DFT results

| compound | case | method | Hirshfeld spin population on the hydroxo ligand |
|---|---|---|---|
| gaseous GeCl2(OH) | name: dichloro(hydroxo)germanium | ωB97X-D3(BJ) | 0.12 |